Calculations on the reaction O-BCl2* + H2 → O-BHCl* + HCl (co-reactant's ligand exchange; following O-H* + BCl3 → O-BCl2* + HCl; the grafted B is bonded to one O of the surface) on OH-terminated α-cristobalite SiO2(101) with 4.9 OH nm⁻² as single silanols (computational cell spanning 1.63 nm^2) with r2SCAN+rVV10 (remark: charges from the smooth valence density) yield a q_Bader(reacting B) at the TS of 2.13 e and a q_Bader(reacting Cl) at the TS of -0.48 e.